Simulation summary

With scalar-relativistic PBE0, we obtain for a single gas-phase pair of neutral Mo and In atoms (lowest electronic state found, relative to the separate atoms) (remark: not checked against measurements) a pair potential V(r) at r = 1.4 Å of 46.08 eV, a pair potential V(r) at r = 1.5 Å of 30.96 eV, a pair potential V(r) at r = 1.6 Å of 20.63 eV, a pair potential V(r) at r = 1.8 Å of 8.953 eV, a pair potential V(r) at r = 2 Å of 3.576 eV and a pair potential V(r) at r = 2.2 Å of 0.916 eV.
Calculations on an isolated pair of neutral Cl and V atoms (lowest electronic state found, relative to the separate atoms) with scalar-relativistic PBE0 (remark: not checked against measurements) yield a pair potential V(r) at r = 1.8 Å of -2.371 eV and a pair potential V(r) at r = 2 Å of -3.962 eV.
With scalar-relativistic MP2, we obtain for a single gas-phase pair of neutral H and Os atoms (lowest electronic state found, relative to the separate atoms) (remark: not checked against measurements; lacks spin-orbit coupling, which matters here) a pair potential V(r) at r = 0.45 Å of 178.8 eV, a pair potential V(r) at r = 0.5 Å of 130.7 eV, a pair potential V(r) at r = 0.6 Å of 71.90 eV, a pair potential V(r) at r = 0.7 Å of 40.48 eV, a pair potential V(r) at r = 0.8 Å of 22.75 eV and a pair potential V(r) at r = 0.9 Å of 12.27 eV.
Calculations on a single gas-phase pair of neutral O and Bi atoms (lowest electronic state found, relative to the separate atoms) with scalar-relativistic CCSD(T) (remark: not checked against measurements) yield a pair potential V(r) at r = 0.8 Å of 214.4 eV.
Calculations on a single gas-phase pair of neutral Sc and Zn atoms (lowest electronic state found, relative to the separate atoms) with scalar-relativistic MP2 (remark: not checked against measurements) yield a pair potential V(r) at r = 1.8 Å of 4.660 eV, a pair potential V(r) at r = 2 Å of 2.476 eV, a pair potential V(r) at r = 2.2 Å of 1.429 eV, a pair potential V(r) at r = 2.4 Å of 0.768 eV and a pair potential V(r) at r = 2.6 Å of 0.327 eV.
With scalar-relativistic Hartree-Fock, we obtain for an isolated pair of neutral Co and Re atoms (lowest electronic state found, relative to the separate atoms) (remark: not checked against measurements; lacks spin-orbit coupling, which matters here) a pair potential V(r) at r = 1.6 Å of 13.65 eV, a pair potential V(r) at r = 1.8 Å of 7.660 eV and a pair potential V(r) at r = 2 Å of 4.107 eV.
With scalar-relativistic LDA, we obtain for an isolated pair of neutral Kr and W atoms (lowest electronic state found, relative to the separate atoms) (remark: not checked against measurements; lacks spin-orbit coupling, which matters here) a pair potential V(r) at r = 1.8 Å of 7.136 eV, a pair potential V(r) at r = 2 Å of 2.843 eV, a pair potential V(r) at r = 2.2 Å of 1.160 eV, a pair potential V(r) at r = 2.4 Å of 0.557 eV, a pair potential V(r) at r = 2.6 Å of 0.137 eV and a pair potential V(r) at r = 2.8 Å of -0.040 eV.
With scalar-relativistic Hartree-Fock, we obtain for an isolated pair of neutral Ir and Au atoms (lowest electronic state found, relative to the separate atoms) (remark: not checked against measurements; lacks spin-orbit coupling, which matters here) a pair potential V(r) at r = 1.2 Å of 133.8 eV, a pair potential V(r) at r = 1.3 Å of 87.19 eV, a pair potential V(r) at r = 1.4 Å of 57.12 eV, a pair potential V(r) at r = 1.5 Å of 37.65 eV, a pair potential V(r) at r = 1.6 Å of 24.76 eV and a pair potential V(r) at r = 1.8 Å of 10.30 eV.
With scalar-relativistic CCSD(T), we obtain for a single gas-phase pair of neutral Hg and Bi atoms (lowest electronic state found, relative to the separate atoms) (remark: not checked against measurements; lacks spin-orbit coupling, which matters here) a pair potential V(r) at r = 2 Å of 6.275 eV, a pair potential V(r) at r = 2.2 Å of 2.764 eV, a pair potential V(r) at r = 2.4 Å of 1.359 eV, a pair potential V(r) at r = 2.6 Å of 0.587 eV, a pair potential V(r) at r = 2.8 Å of 0.228 eV and a pair potential V(r) at r = 3 Å of 0.072 eV.
With scalar-relativistic Hartree-Fock, we obtain for a single gas-phase pair of neutral He and N atoms (lowest electronic state found, relative to the separate atoms) (remark: not checked against measurements) a pair potential V(r) at r = 2 Å of 0.320 eV, a pair potential V(r) at r = 2.2 Å of 0.152 eV, a pair potential V(r) at r = 2.4 Å of 0.071 eV and a pair potential V(r) at r = 2.6 Å of 0.033 eV.
With scalar-relativistic CCSD(T), we obtain for a single gas-phase pair of neutral Rh and Ta atoms (lowest electronic state found, relative to the separate atoms) (remark: not checked against measurements; lacks spin-orbit coupling, which matters here) a pair potential V(r) at r = 1.2 Å of 77.64 eV, a pair potential V(r) at r = 1.3 Å of 44.68 eV, a pair potential V(r) at r = 1.4 Å of 24.34 eV, a pair potential V(r) at r = 1.5 Å of 11.86 eV, a pair potential V(r) at r = 1.6 Å of 4.298 eV and a pair potential V(r) at r = 1.8 Å of -2.714 eV.
Calculations on an isolated pair of neutral Cu and Sb atoms (lowest electronic state found, relative to the separate atoms) with scalar-relativistic LDA (remark: not checked against measurements) yield a pair potential V(r) at r = 0.7 Å of 676.8 eV, a pair potential V(r) at r = 0.8 Å of 414.1 eV, a pair potential V(r) at r = 0.9 Å of 258.0 eV, a pair potential V(r) at r = 1 Å of 158.8 eV, a pair potential V(r) at r = 1.1 Å of 97.55 eV and a pair potential V(r) at r = 1.2 Å of 60.29 eV.
With scalar-relativistic LDA, we obtain for a single gas-phase pair of neutral Ne and Si atoms (lowest electronic state found, relative to the separate atoms) (remark: not checked against measurements) a pair potential V(r) at r = 1.4 Å of 4.484 eV, a pair potential V(r) at r = 1.5 Å of 2.931 eV, a pair potential V(r) at r = 1.6 Å of 1.922 eV, a pair potential V(r) at r = 1.8 Å of 0.792 eV, a pair potential V(r) at r = 2 Å of 0.269 eV and a pair potential V(r) at r = 2.2 Å of 0.036 eV.
Calculations on a single gas-phase pair of neutral Zr and Au atoms (lowest electronic state found, relative to the separate atoms) with scalar-relativistic LDA (remark: not checked against measurements) yield a pair potential V(r) at r = 1.4 Å of 37.83 eV, a pair potential V(r) at r = 1.5 Å of 23.02 eV, a pair potential V(r) at r = 1.6 Å of 13.43 eV, a pair potential V(r) at r = 1.8 Å of 3.056 eV, a pair potential V(r) at r = 2 Å of -1.438 eV and a pair potential V(r) at r = 2.2 Å of -3.272 eV.
With scalar-relativistic MP2, we obtain for a single gas-phase pair of neutral Ni and Rh atoms (lowest electronic state found, relative to the separate atoms) (remark: not checked against measurements; less sure, as one determinant describes the pair poorly) a pair potential V(r) at r = 1.8 Å of -1.430 eV.
Calculations on a single gas-phase pair of neutral He and Ni atoms (lowest electronic state found, relative to the separate atoms) with scalar-relativistic PBE0 (remark: not checked against measurements) yield a pair potential V(r) at r = 0.25 Å of 762.4 eV, a pair potential V(r) at r = 0.3 Å of 490.3 eV, a pair potential V(r) at r = 0.35 Å of 327.1 eV, a pair potential V(r) at r = 0.4 Å of 225.7 eV, a pair potential V(r) at r = 0.45 Å of 160.5 eV and a pair potential V(r) at r = 0.5 Å of 117.2 eV.
Calculations on a single gas-phase pair of neutral Re and Pt atoms (lowest electronic state found, relative to the separate atoms) with scalar-relativistic MP2 (remark: not checked against measurements) yield a pair potential V(r) at r = 0.45 Å of 7686.3 eV, a pair potential V(r) at r = 0.5 Å of 5385.9 eV and a pair potential V(r) at r = 1 Å of 305.7 eV.
Calculations on a single gas-phase pair of neutral Co and Zn atoms (lowest electronic state found, relative to the separate atoms) with scalar-relativistic ωB97M-V (remark: not checked against measurements) yield a pair potential V(r) at r = 1.2 Å of 35.98 eV, a pair potential V(r) at r = 1.3 Å of 23.21 eV, a pair potential V(r) at r = 1.4 Å of 15.16 eV, a pair potential V(r) at r = 1.5 Å of 9.802 eV, a pair potential V(r) at r = 1.6 Å of 6.275 eV and a pair potential V(r) at r = 1.8 Å of 2.436 eV.
With scalar-relativistic LDA, we obtain for a single gas-phase pair of neutral Mg and Ge atoms (lowest electronic state found, relative to the separate atoms) (remark: not checked against measurements) a pair potential V(r) at r = 0.5 Å of 762.2 eV, a pair potential V(r) at r = 0.6 Å of 448.6 eV, a pair potential V(r) at r = 0.7 Å of 266.1 eV, a pair potential V(r) at r = 0.8 Å of 157.8 eV, a pair potential V(r) at r = 0.9 Å of 96.44 eV and a pair potential V(r) at r = 1 Å of 61.40 eV.
With scalar-relativistic r2SCAN, we obtain for a single gas-phase pair of neutral Ni and Zr atoms (lowest electronic state found, relative to the separate atoms) (remark: not checked against measurements) a pair potential V(r) at r = 0.25 Å of 11328.9 eV, a pair potential V(r) at r = 0.3 Å of 7328.7 eV, a pair potential V(r) at r = 0.35 Å of 4888.8 eV, a pair potential V(r) at r = 0.4 Å of 3408.1 eV, a pair potential V(r) at r = 0.45 Å of 2431.6 eV and a pair potential V(r) at r = 0.5 Å of 1772.7 eV.
Calculations on a single gas-phase pair of neutral Cs and Re atoms (lowest electronic state found, relative to the separate atoms) with scalar-relativistic ωB97M-V (remark: not checked against measurements) yield a pair potential V(r) at r = 0.4 Å of 8701.9 eV, a pair potential V(r) at r = 0.45 Å of 6032.2 eV, a pair potential V(r) at r = 0.5 Å of 4332.8 eV, a pair potential V(r) at r = 0.6 Å of 2401.1 eV, a pair potential V(r) at r = 0.7 Å of 1385.9 eV and a pair potential V(r) at r = 0.8 Å of 824.3 eV.
Calculations on a single gas-phase pair of neutral N and Br atoms (lowest electronic state found, relative to the separate atoms) with scalar-relativistic MP2 (remark: not checked against measurements) yield a pair potential V(r) at r = 1.1 Å of 20.58 eV, a pair potential V(r) at r = 1.2 Å of 10.30 eV, a pair potential V(r) at r = 1.3 Å of 4.352 eV, a pair potential V(r) at r = 1.4 Å of 1.006 eV, a pair potential V(r) at r = 1.5 Å of -0.791 eV and a pair potential V(r) at r = 1.6 Å of -1.675 eV.
Calculations on a single gas-phase pair of neutral Rh and Cs atoms (lowest electronic state found, relative to the separate atoms) with scalar-relativistic CCSD(T) (remark: not checked against measurements; less sure, as one determinant describes the pair poorly) yield a pair potential V(r) at r = 0.9 Å of 436.4 eV.
Calculations on a single gas-phase pair of neutral B and Sn atoms (lowest electronic state found, relative to the separate atoms) with scalar-relativistic PBE0 (remark: not checked against measurements) yield a pair potential V(r) at r = 1.5 Å of 3.896 eV, a pair potential V(r) at r = 1.6 Å of 1.520 eV, a pair potential V(r) at r = 1.8 Å of -1.334 eV and a pair potential V(r) at r = 2 Å of -2.546 eV.